Calculated properties

Crystal	Space group	Functional	Result
Ni3Sn	P63/mmc	SCAN+rVV10	density of states within about 0.2 eV of the Fermi level 0.606 states/eV per atom
ordered Mg<sub>0.6</sub>Zn<sub>0.4</sub>Se	I-4m2	vdW-DF-cx	hole mass (harmonic mean over directions) 0.468 m_e